Sb$_6$S$_4$Se$_2$Te$_3$ [#8], 2D form, 1-layer-thick film; HLE17; theoretical electronic band gap 1.1 eV
Ta2NbP3 [R32], (10-10) surface, 8.2 Å film; r2SCAN meta-GGA; theoretical electronic band gap 0.0 eV
AlB$_2$ (aluminum diboride), slab cut parallel to the (10$\bar{1}$1) plane, slab thickness of about 10 Å; HSE06 hybrid DFT; theoretical electronic band gap 0.0 eV
Pb3SeTe2 [P4/nmm], (100) surface, 11.3 Å film; HSE06 hybrid DFT; theoretical electronic band gap 1.0 eV
LiGe$_2$As$_3$ [#44]; HSE06 hybrid DFT (remark: doubtful); theoretical electronic band gap 0.4 eV
K$_2$HSBr [#11], (010) surface plane, 12.0 Å thick; HSE06 hybrid DFT; theoretical electronic band gap 4.1 eV
GaMg3 [Pm-3m]; HSE06 hybrid DFT; theoretical electronic band gap 0.0 eV
In$_2$Pd [#70], (010) surface plane, 7.4 Å thick; r2SCAN+SOC; theoretical electronic band gap 0.0 eV
monoclinic ordered NiTe0.25S0.25Se1.5 [No. 8]; PBEsol+DMFT; theoretical electronic band gap 0.0 eV
LaFe2Si [R3m]; HSE12s; theoretical electronic band gap 0.0 eV
ZnRhIrSi [#216]; DFT (PBEsol); theoretical electronic band gap 0.0 eV
Mo$_3$W$_2$S$_6$Se$_4$ [#8]; HISS+SOC; theoretical electronic band gap 1.5 eV
AgAuTiMg [#216], (110) surface plane, 4.6 Å thick; HSE06 hybrid DFT; theoretical electronic band gap 0.0 eV
CuAsO$_4$ [#109], (100) surface plane, 9.5 Å thick; DFT (PBEsol) (remark: doubtful: the gap is so narrow that the bands may be crossed or inverted); theoretical electronic band gap 0.1 eV
Cu$_5$Ta [#123], (101) surface plane, 7.8 Å thick; HSE06 hybrid DFT; theoretical electronic band gap 0.0 eV
Cu$_7$Ir [#47]; HSE06 hybrid DFT; theoretical electronic band gap 0.0 eV
SnNiTiS$_3$ [#11]; rVV10; theoretical electronic band gap 0.0 eV
IrRu$_2$O$_6$, slab cut parallel to the (0001) plane, thickness ≈ 8 Å, indexed as {111} in the underlying cubic cell, S substituted for the outermost O; r2SCAN meta-GGA; theoretical electronic band gap 0.0 eV
Mo3Al8 [C2/m], (100) surface, 13.5 Å film; HSEsol; theoretical electronic band gap 0.0 eV
Nb$_2$Ta$_5$, slab cut parallel to the (101) plane, approximately 10 Å thick, {710} in cubic notation; DFT (PBEsol); theoretical electronic band gap 0.0 eV
Al$_4$AuPd, slab cut parallel to the (101) plane, thickness ≈ 14 Å, indexed as {111} in the underlying cubic cell, Sn substituted for the outermost Al; HSE06 hybrid DFT; theoretical electronic band gap 0.0 eV
In$_2$PdSc [#63]; HSE12s; theoretical electronic band gap 0.0 eV
Cd$_2$Mg$_2$Se$_3$Te [#160], (11$\bar{2}$0) surface plane, 10.8 Å thick; BEEF-vdW; theoretical electronic band gap 1.5 eV
HfTi2C2N [P3m1], (11-20) surface, 6.2 Å film; HSE06 hybrid DFT; theoretical electronic band gap 0.0 eV